| formula | space group | case | theory | result |
|---|---|---|---|---|
| Pd2PBr | P-4m2 | (001) surface plane, slab: large | the study of adsorption in HSE06 (starting from r²SCAN's structures) | adsorption energy E_ads of CO calculated with the HSE06 hybrid functional -0.73 eV |
| Be3Ta2N4 | P63/mmc | - | HSE06 | calculated energy band gap 1.6 eV |
| K2SrTaO4F | Cmcm | - | r²SCAN | volume 19 Å³ per atom |
| RhVO4 | P21 | - | r²SCAN+U | energy relative to competing phases -22 meV/atom |
| Sr3Ga2V3O12 | Ia-3d | neutral Ga vacancy (Vac_Ga), at the Ga-rich extreme | r²SCAN | E_form 0.7 eV |
| PbGaF7 | P21 | - | r²SCAN | volume 13 Å³ per atom |
| Sc2Zr5S13 | P-1 | - | r²SCAN+rVV10 | calculated density 3.48 g cm⁻³; energy relative to competing phases 25 meV/atom; E_coh per atom 5.79 eV atom⁻¹ |
| Tl2Al2W3MoO16 | P3m1 | - | r²SCAN+rVV10 | calculated energy band gap 4.4 eV |
| AgIn27As27I | R3 | - | HSEsol | calculated density 5.76 g cm⁻³; energy relative to competing phases 50 meV/atom |
| Mn2Co8Pt10B | R-3m | (0001) surface plane, slab: large | learned potential, on a structure that it relaxed and DFT didn't | E_ads of H2O (MLIP energy and geometry, no DFT relaxation) -0.70 eV; E_ads of NH3 (MLIP energy and geometry, no DFT relaxation) -1.46 eV; adsorption energy of H2O relative to that of NH3 from a machine-learned interatomic potential (geometry optimized with the potential, not with DFT) 0.75 eV |
| K2SnCl4·H2O | Pnma | - | r²SCAN+rVV10 | E_f -1.6 eV atom⁻¹ |
| Ta13W6Pb | P4/mmm | - | r²SCAN+rVV10 | volume 17 Å³ per atom |
| Mo | Im-3m | (110) surface | RPBE | RPBE ΔE_ads(*H) -0.61 eV; RPBE ΔE_ads(*N) -1.49 eV; RPBE adsorption energy of H relative to that of N 0.88 eV |
| lithium monoboride (LiB) | P63/mmc | - | r²SCAN+rVV10, with faces that a learned potential relaxed and DFT didn't | formation energy of a 5 nm nanoparticle from MLIP-relaxed slabs (no DFT relaxation) -0.107 eV atom⁻¹ |
| HfPd2Zn | Fm-3m | neutral Zn vacancy (V_Zn) | r²SCAN | change in total cell magnetization due to one vacancy 0.00 μ_B |
| SnNb2O6 | C2/c | - | r²SCAN+rVV10 | E_f -2.6 eV atom⁻¹ |